DFT results

At the RPBE ΔSCF on r2SCAN+rVV10 geometries level, a surface Re atom (bonded to 9 Re; level with the surface's top heavy atom; one of 16 alike) of clean Re(0001) shows a core-level Re 4f7/2 binding energy (from the Fermi level, calibrated to one measured line) of 40.20 eV and a core-level Re 4f7/2 binding-energy shift (relative to the substrate's own line) of -0.24 eV.